Calculated properties

1. Sn at the Ru(0001)/Si-terminated 3C-SiC(111) coincidence interface, one solute atom per 0.76 nm², with SiC strained 1.4% and 1.4% to fit a 4:3 surface-cell match at 30° rotation: DFT (PBEsol) (remark: not checked against measurements; an idealized interface, with no sites tried inside the SiC) ΔE_seg for the most stable segregation site, bulk Ru substitutional reference (negative = attractive) -0.77 eV
2. wurtzite aluminum nitride, calcium–hafnium defect pair (CaAl–HfAl), +1 charge state, S = 1/2, symmetry close to C1: DD-PBE0 on HSE06 geometries spin population summed over all Al atoms 0.00 electrons, spin population summed over all Ca atoms 0.05 electrons, spin population summed over all Hf atoms 0.00 electrons, spin population summed over all N atoms 0.96 electrons
3. surface step HI* + O* → OH* + I* over Co/Si-terminated CoSi2(110): harmonic transition-state theory on r2SCAN+rVV10//rev-vdW-DF2 (remark: the same calculation in rev-vdW-DF2 missed its lab check on barriers; a lower minimum lies just before the saddle) log10(kf/s⁻¹) at 200 °C, per site at unit coverages 13.0, log10(kf/s⁻¹) at 300 °C, per site at unit coverages 13.1, log10(kf/s⁻¹) at 400 °C, per site at unit coverages 13.0
4. (101) surface of α-cristobalite SiO2 with 4.9 fluorine atoms per square nanometer, etch step (*O)2SiF2 + HF(g) + NH3(g) → (*O)SiF3 + *OH + NH3(g) (HF breaking the Si-O back bond, with NH3 as the proton's relay; once the site has reacted with 1 HF), in-plane cell area of 1.63 nm²: HSE06-D3(BJ)//r2SCAN+rVV10 with a CCSD(T) cluster correction (remark: r2SCAN+rVV10 missed its lab check on barriers; a barrierless path may exist; a higher saddle may lie on the way; the saddle covers only a later part of the step; the saddle covers only part of the step) energy barrier for the back reaction from the adsorbed product complex 0.25 eV
5. InAs (indium arsenide) (space group No. 216), uniaxial deformation normal to the (111) planes, Poisson effect suppressed: RPBE true tensile stress at 15% strain 7.12 GPa, true tensile stress at 15.8% strain 7.02 GPa, true tensile stress at 16.5% strain 6.88 GPa, true tensile stress at 18% strain 6.46 GPa
6. amorphous Ga-Zn-O with Ga:Zn = 2:1, O atom (bonded to 1 Ga and 2 Zn; 3.45 Å from the defect) at an O vacancy (charge +2; the missing O was bonded to 2 Ga and 2 Zn; nearest metals Ga at 2.1 Å, Ga at 2.3 Å, Zn at 2.4 Å, Zn at 2.7 Å and Ga at 3.6 Å): LAK on r2SCAN geometries (remark: such values missed their lab check; a learned potential made the glass) electric quadrupole coupling constant C_Q of the O-17 nucleus 4.68 MHz
7. α-alumina (space group No. 167), aluminum-site rhenium (ReAl), charge -1, spin 1/2, about C1 symmetry, nucleus: Re with 6 O at 2.08 to 2.13 Å, part of the defect and with the most spin: HSE06 hybrid DFT atomic spin population (Voronoi partitioning) 0.777 electrons, s-orbital spin population in the atom's PAW sphere 0.008 electrons, Np↑ − Np↓ in the atom's PAW sphere 0.008 electrons, d-orbital spin population in the atom's PAW sphere 0.788 electrons
8. O vacancy holding one H in amorphous In-Ti oxide (In:Ti = 5:1), Fermi level at the CB minimum, reservoirs ½O2 and ½H2: HSE06 (relaxed in HSE06) (remark: a learned potential made the glass; not checked against measurements; single trapped electrons weren't searched, and may be lower in hybrids) site-to-site standard deviation of the formation energy in charge state +1 0.33 eV
9. Ru (ruthenium) (space group No. 194), Mn_Ru + N_i defect complex, 96-site supercell, pair separation 3.35 Å, 3 common host neighbors, N coordinated by 6 Ru: r2SCAN meta-GGA V_rel(pair) − ΣV_rel(isolated defects) -0.1 Å3, greatest distance moved by a host atom 0.12 Å, partial charge on manganese from Bader analysis 0.69 e, d_min(Mn-Ru) 2.62 Å, distance of the manganese atom from its nominal lattice position 0.05 Å, partial charge on nitrogen from Bader analysis -1.09 e
10. MoF5 adsorbed on Mo(110) precovered with 14.3 Al per nm², 1.12 nm² cell: optB88-vdW//rev-vdW-DF2 (remark: the same calculation in rev-vdW-DF2 missed its lab check on clean surfaces; an adsorbed state may be short-lived; it may split as it lands) adsorption energy (negative values indicate binding) -3.86 eV, change in adsorption energy relative to the clean surface (positive = weaker binding) 0.22 eV
11. bare Ta(110), ordered monolayer of the thiol C7H8S (R-SH → RS* + ½ H2, R = benzyl): BEEF-vdW on rev-vdW-DF2 geometries (remark: not checked against measurements; a small difference, which magnifies errors; at one density or more, a packing with broken molecules is lower, so the layer may not last) grafting energy per additional molecule between grafting densities of 4.35 and 5.21 nm⁻² (negative = favourable) -0.5 eV
12. beta-gallium oxide, nitrogen–tin defect pair (NO–SnGa), minimum-energy configuration at every charge state: HSE06 hybrid DFT (remark: not checked against measurements) relaxation volume in charge state +1 with the Fermi level at the valence band maximum 8.3 Å3, defect relaxation volume in charge state +1 at EF = E_CBM 15.7 Å3
13. amorphous InGaZnO4 of low density (4.75 g/cm³), Zn atom (neighbours O at 1.89, 1.95 and 2.23 Å; nearest metal Zn at 2.74 Å; 4.93 Å from the defect) at an O vacancy holding one H (charge 0; as H on metal; the missing O was bonded to 1 In and 3 Zn; nearest metals Zn at 1.8 Å, Zn at 1.9 Å, In at 2.1 Å, Zn at 2.3 Å and Zn at 3.4 Å): r2SCAN meta-GGA (remark: a learned potential made the glass; this form is never the stable one in HSE06) s-orbital spin population in the atom's PAW sphere 0.038 electrons, np↑ − np↓ within the atomic PAW sphere 0.039 electrons, d-projected spin population within the atomic PAW sphere 0.019 electrons
14. glassy HfAl2O5, reaction Al-O + H2 → Al-H + H-O of one molecule with one Al-O bond, attack at Al 4-fold coordinated by O, leaving O 3-fold coordinated by Al at 116° and 125° to the reacting bond, one 1.73 Å bond chosen for low product energy: r2SCAN+rVV10 (remark: this method missed its lab check on reaction energies; a learned potential made the glass; other bonds change too; the search is unsure in glasses with a metal; the attacked bond doesn't fully break) ΔrG at 25 °C and gas partial pressures of 1 bar each 1.18 eV, ΔrG at 400 °C and gas partial pressures of 1 bar each 1.67 eV, ΔrG at 900 °C and gas partial pressures of 1 bar each 2.34 eV
15. C interstitial near the nitrided SiO2/4H-SiC interface on the polar faces, 0.6 Å into the amorphous SiO2 from interface 2, the C face, (000-1), of 4H-SiC against nitrided SiO2, bonded to 1 N + 1 O + 1 Si at charge +2, bonded to 1 N + 1 O + 2 Si at charge -2: HISS (remark: one site in one model; includes a wider rearrangement of the stack; the same calculation in HSE06 missed its lab check) effective electron correlation energy, U_eff, of the defect in charge state -1 1.01 eV
16. V_N near the SiO2/GaN(1-100) interface, 6.2 Å from the interface 1 plane, in GaN, coordinated to 4 Ga: HSE06 hybrid DFT (remark: one site in one model; this method missed its lab check) trap energy ET − EV for the +1/0 transition, with respect to the a-SiO2 valence band 3.82 eV, conduction band minimum of amorphous SiO2 minus the (+1/0) charge transition level 3.65 eV, (0/-1) charge transition level above the VBM of GaN 3.08 eV, (0/-1) charge transition level below the CBM of GaN 0.13 eV, trap energy ET − EV for the 0/-1 transition, with respect to the a-SiO2 valence band 3.97 eV, conduction band minimum of amorphous SiO2 minus the (0/-1) charge transition level 3.50 eV
17. a single Bi adatom on bare rutile TiO2(110), unreacted with the surface: HSE06+D3(BJ)//r2SCAN+rVV10 (remark: the same calculation in r2SCAN+rVV10 missed its lab check; depends on the slab's thickness) adsorption energy relative to the isolated gas-phase atom (positive = exothermic) 1.17 eV
18. an O vacancy near the interface of amorphous La2O3 on amorphous SiO2, 4.6 Å into the amorphous SiO2 from interface 2, at a site bonded to 2 Si, Fermi level at the VBM of amorphous La2O3, against O2 molecules: HISS (remark: one site in one model; not checked against measurements) defect formation energy in charge state 0 5.52 eV, defect formation energy in charge state -1 10.76 eV, defect formation energy in charge state -2 15.85 eV
19. monoclinic zirconia (space group No. 14), zirconium-site nickel (NiZr), charge +1, spin 1/2, about C1 symmetry, nucleus: Zr with 7 O at 2.04 to 2.26 Å, 4.23 Å from the atom with the most spin: HSE06 hybrid DFT (remark: hardly checked against measurements for such a metal; a lower, rearranged state exists; the isotropic part is numerically unsure by about 3 MHz; the isotropic part lacks core polarization) zirconium-91 principal hyperfine coupling (smallest in magnitude) -0.46 MHz, ⁹¹Zr hyperfine interaction tensor eigenvalue of second-largest magnitude -0.57 MHz, ⁹¹Zr hyperfine interaction tensor eigenvalue of greatest magnitude -1.37 MHz
20. monoclinic HfO2 (space group P21/c), F on O's site next to Y on Hf's site, in its lowest form at each charge: HSE06 hybrid DFT (remark: not checked against measurements) relaxation volume of the defect with charge 0 6.4 Å3, slope of the defect formation energy versus biaxial strain in the (001) plane (tensile positive) for charge state 0 -112 meV/%, slope of defect formation energy vs. axial tensile strain, uniaxial stress in the [100] direction, q = 0 -45 meV/%
21. reaction Ni(CH2CHCH2)2(g) + H2(g) → Ni(s) + 2 CH3CHCH2(g): ωB97M-V with measured sublimation enthalpies (remark: this method missed its lab check) reaction enthalpy at 298 K -2.30 eV
22. the transition state of the gas-phase protolysis NiCp(NO) + HCl → NiCl(NO) + CpH, singlet path: ωB97X-D3(BJ) (remark: spin-contaminated) forming H–C bond length 1.83 Å, H–C Mayer bond order (forming bond) 0.14
23. zero-bias MIM junction of FE HfO2(001) (Pca2_1) with Mo(110) on both sides, 8 cation planes thick, bcc Mo strained to fit the film, abrupt single-domain model, polarization counted from cubic fluorite, with 1/2 N added for each outermost cation at its top interface, at the top electrode: LDA on r2SCAN+rVV10 geometries (remark: the same calculation in r2SCAN+rVV10 missed its lab check; includes any change in the interface's bonding) electron barrier change ΔΦn upon polarization switching (away from the electrode minus toward it) 0.07 eV
24. diamond cubic Si (space group Fd-3m), Bi on Si's site next to C on Si's site, charge 0, spin 1/2, about C3v symmetry, nucleus: Si with 4 Si at 2.35 to 2.36 Å, 8.14 Å from the atom with the most spin, mean of 3 alike: DD-PBE0 on HSE06 geometries atomic spin population (Voronoi partitioning) 0.015 electrons